## orthorhombic hafnium orthosilicate in Cmmm
PBEsol results
conduction-band effective mass: 0.51 mₑ

## layered hexagonal aluminium nitride in P63/mmc
PBE results
conduction-band effective mass: 0.31 mₑ

## wurtzite zinc(II) selenide
LDA results
conduction-band effective mass: 0.09 mₑ
experimental value: ZnSe (zincblende, F-43m): electron mass 0.145 m_e (300 K)

## orthorhombic ordered In0.5Al0.5P in Pmc21
LDA results
conduction-band effective mass: 0.30 mₑ

## tetragonal GaBIn2P4 in P-4m2, superlattice with a 1 + 1 repeat
PBE results
remark: doubtful
conduction-band effective mass: 0.26 mₑ

## orthorhombic GaAlPAs in Pmm2, superlattice with a 1 + 1 repeat
GLLB-SC results
conduction-band effective mass: 0.33 mₑ

## LaYSc2O6 in P-6m2, 2 + 2 superlattice
LDA results
remark: doubtful: the result may have an error that comes from the set-up or the analysis
conduction-band effective mass: 1.00 mₑ

## tetragonal PtNiZr2Ge2 in P-4m2, superlattice with a 1 + 1 repeat
PBEsol results
conduction-band effective mass: 0.74 mₑ

## Zn3Cd3S2Se2Te2 in Pm, 1 + 1 superlattice
PBE results
conduction-band effective mass: 0.08 mₑ

## orthorhombic lead chlorobromide in Cmmm, superlattice with a 1 + 1 repeat
PBE results
conduction-band effective mass: 0.34 mₑ

## MgGeAs2 in I-42d
PBEsol results
conduction-band effective mass: 0.07 mₑ

## rhombohedral ordered AlP0.5As0.5 in R3m
WC results
conduction-band effective mass: 0.31 mₑ

## hexagonal MoSeTe in P-6m2
PBE+D3(BJ) results
remark: doubtful
conduction-band effective mass: 0.47 mₑ

## Ba2ZrTiO6 in P4/mmm, 1 + 1 superlattice
PBE results
remark: doubtful
conduction-band effective mass: 0.70 mₑ

## tetragonal lithium orthothiophosphate in I-42m
mBJ results
conduction-band effective mass: 1.46 mₑ

## InScGaAlO6 in R3, 1 + 1 superlattice
PBEsol results
conduction-band effective mass: 0.32 mₑ

## ZnCdHg2S4 in Pm, 3 + 3 superlattice
PBEsol results
remark: doubtful: the gap is so narrow that the bands may be inverted
conduction-band effective mass: 0.05 mₑ

## matlockite-type BaFI in P4/nmm
PBEsol results
conduction-band effective mass: 0.46 mₑ

## WSeS in P-3m1, 2 + 2 superlattice
PBE+D3(BJ) results
conduction-band effective mass: 0.50 mₑ

## orthorhombic ordered Ge0.5Si0.5O2 in Pmn21
r2SCAN results
conduction-band effective mass: 0.40 mₑ

## CuTaO3 in R-3c
PBE results
conduction-band effective mass: 0.58 mₑ

## rhombohedral TlKTeCl6 in R-3m, superlattice with a 2 + 2 repeat
PBE results
remark: doubtful
conduction-band effective mass: 0.45 mₑ

## tetragonal CdZnSeTe in P-4m2, superlattice with a 2 + 2 repeat
PBEsol results
conduction-band effective mass: 0.06 mₑ

## Ruddlesden–Popper Nb2SrLi2O7 in I4/mmm
PBEsol results
conduction-band effective mass: 0.40 mₑ

## trigonal GaY2N3 in P-3m1
PBEsol results
conduction-band effective mass: 0.33 mₑ

## monoclinic SnGeSeS in Pm
rVV10 results
conduction-band effective mass: 0.31 mₑ

## AlGaP2 in P-4m2, 1 + 1 superlattice
revPBE results
conduction-band effective mass: 0.19 mₑ

## trigonal gadolinium scandium oxide in P-3m1, superlattice with a 2 + 2 repeat
PBE results
remark: doubtful
conduction-band effective mass: 6.61 mₑ

## ZrSSe in I212121
LDA results
conduction-band effective mass: 0.97 mₑ

## rhombohedral CdPbSeS in R3m
r2SCAN results
conduction-band effective mass: 0.22 mₑ

## trigonal ScLiSeS in P3m1, superlattice with a 4 + 4 repeat
PBEsol results
remark: doubtful: differences from other cells or methods may come from unequal k-meshes, smearings or other settings
conduction-band effective mass: 1.22 mₑ

## trigonal ordered Al0.5Ga0.5As in P3m1, superlattice with a 2 + 2 repeat
GLLB-SC results
conduction-band effective mass: 0.12 mₑ